We ran HSE06 on Cs2ThI6 in Fm-3m and found that its formation energy is -1.68 eV/atom. We ran HSE06 on ordered Cs₀.₅Rb₀.₅InBr₂ in C2 (remark: doubtful: it relaxed to a cell whose proportions differ from the given one's by over 8%) and found that its computed VBM–CBM gap is 3.16 eV. When Ti substituting for Nb in TaNb2W4Mo in Pmmm (1 in 8) is calculated with PBEsol, the substitutional energy is 0.00 eV. When a 2D slab of HBiSe₂O₆ in Cmc2₁ (3 layers) is calculated with HSE06+D3(BJ), the computed VBM–CBM gap is 3.48 eV. When the La_Ba defect in antiperovskite Ba₃SnO in Pm-3m (4.17% La) is calculated with HSE06, the computed HOMO-LUMO gap is 0.000 eV. We ran PET-OMat-S (machine-learned potential) on the In_Si defect (site 6 of 6) in Ge₄Si₃ in Imm2 (1 in 12) and found that its substitutional energy is 0.76 eV. When Sc₆C₂Bi₃ in I4/mmm is calculated with PET-OMat-S (machine-learned potential), the formation energy is -0.62 eV/atom. We ran r2SCAN on the As_S defect (site 2 of 2) in Ag₂ZnSnS₃Te in P1 (1 in 15) and found that its a-axis lattice constant is 5.648 Å, its b-axis lattice constant is 5.676 Å, its c is 7.360 Å, its average of the 4 shortest interatomic distances from the doping site is 2.511 Å and its atomic volume change ΔΩ/Ω_0 is 0.386 %. When a LaZnPS(11-20) slab in R-3m (10.8 Å film) is calculated with HSE06, the EA is 2.66 eV. We ran PET-OMAD-S+D3(BJ) (machine-learned potential) on a 2D slab of TiSn₄S₅Se₅ in Cm (1 layer) and found that its formation energy is -0.47 eV/atom. When the (100) surface of Mg2CdS2Se in Cmc21 (18.5 Å film) is calculated with PBEsol, the surface energy γ is 0.56 J/m^2. When the (010) surface of NbMo4 in Fmmm (4.5 Å film) is calculated with N12, the average DOS within approximately ±0.2 eV of the Fermi level is 0.942 states/eV per atom.